Computed values

## La3MnGa5O14 (lanthanum manganese gallium oxide) (space group P321, No. 150)
r²SCAN+U results
splitting between the top valence band and the next same-spin band: 0.00 eV

## Cs4Ca3H10 (cesium calcium hydride) (space group I4/mmm, No. 139)
r2SCAN results
hole effective mass in the ab plane: 1.2 mₑ
m*_h,∥c: 21 mₑ

## KAmGeS4 (space group P21, No. 4)
r²SCAN+rVV10 results
E_form: -1.32 eV atom⁻¹

## CuCrTiS4 (copper chromium titanium sulfide) (space group Pnma, No. 62)
r2SCAN results
electron effective mass along [010]: 2.8 mₑ
effective electron mass in the a direction: 3.0 mₑ
electron mass parallel to the c-axis: 3.0 mₑ

## Pd5Cu2Ag2 intermetallic (space group P-1, No. 2)
r2SCAN results
Drude plasma frequency: 4.31 eV
square root of the mean-square Fermi velocity: 3.98 ×10⁵ m/s
product of electrical resistivity ρ and carrier mean free path λ: 13.3 ×10⁻¹⁶ Ω m²
minimum unscreened plasma frequency: 3.65 eV
max. plasma freq.: 4.75 eV
resistivity scaling figure of merit ρλ for the best axis: 11.1 ×10⁻¹⁶ Ω m²

## ordered ScTe0.25Se0.75 (space group Pmmm, No. 47)
r2SCAN results
optical reflectivity R at 450 nm: 11 %
optical reflectivity R at 550 nm: 29 %
optical reflectivity R at 633 nm: 54 %
optical reflectivity R at 650 nm: 57 %

## Hf4Zn3Ga (space group Pmm2)
r2SCAN results
interband ε_2 at 3 eV: 8.8
interband ε_2 at 5 eV: 11

## C11H9F2N3O (space group P-1, No. 2)
r²SCAN+rVV10 results
E_form: -0.23 eV atom⁻¹